Simulation summary

Q: What does r2SCAN ΔSCF on r2SCAN+rVV10 geometries give for a surface O atom (bonded to Si; accepting an H bond from O; 3.5 Å below the adsorbate-free surface's top heavy atom) beside reacted 1,3-dimethylimidazol-2-ylidene (turned into C5H9N2 (with H from the slab, with no bond to the surface)) on amorphous SiO2 bearing 2.1 trimethylsiloxy (OSiMe3) groups and 2.1 OH per nm² (adsorption density 0.69 nm⁻²) (remark: its lab check passed, but had no case like this; one small patch, and a learned potential made the glass; the surface is metastable, as it has a lower form; other products may be lower)?
A: The O 1s binding energy (referenced to the vacuum level of the adsorbate-free surface, calibrated to one measured line) is 534.73 eV, the O 1s binding energy shift relative to the substrate peak is -2.85 eV, the initial-state part of BE(O 1s) − BE(substrate O 1s) is -2.45 eV and the ΔBE_final(O 1s) vs. substrate peak is -0.40 eV.